orthorhombic HfO2 in Pca21, (1 0 0) surface plane, 5.2 Å film
functional: DFT (PBEsol)
VBM depth below vacuum: 3.94 eV

m-GaTe, isolated sheet, 2 layers
functional: r2SCAN+D3(BJ)
electron band mass: 0.26 m_0

SnSiO4 in Cmmm
functional: HSE06@PBE
calculated band gap: 4.03 eV

monoclinic Hg3Cd2ZnS3Te3 in Cm
functional: PET-OMat-S (machine-learned potential)
transverse sound velocity vt of the polycrystalline aggregate: 1.555 km/s
Debye temperature (elastic): 166.4 K

PtMnSe2S2, isolated sheet
functional: DFT (PBE)
VBM depth below vacuum: 5.63 eV

rhombohedral W2MoC3 in R32
functional: DFT (PBE)
enthalpy of formation: -0.21 eV atom⁻¹

orthorhombic NbTaCN in Pmm2, neutral oxygen at an interstitial site (O(i)), 32-atom cell
functional: DFT (PBE)
DOS near EF (about ±0.4 eV): 0.449 states/eV per atom

CsCl-type RhMg in Pm-3m, (1 1 0) surface plane, 10.9 Å film
functional: PW91
DOS near EF (about ±0.2 eV): 0.772 states/eV per atom

stannite Cu2CdGeSe4 in I-42m, As substituting for Se, 6.25% As
functional: DFT (PBEsol)
calculated energy separation between the highest filled and lowest empty states: 0.000 eV

tetragonal Pb2SnCGe2 in I-4m2, (1 0 0) surface plane, 8.3 Å film
functional: DFT (PBE)
work function φ: 4.32 eV

rhombohedral ZnCdLi2P2 in R3m, (11-20) surface plane, 4.2 Å film
functional: DFT (PBEsol)
VBM depth below vacuum: 4.25 eV

cuprite Cu2O, (1 1 1) surface plane, 4.9 Å film
functional: rigid-ion Morse (force field)
specific surface energy: 0.72 J m⁻²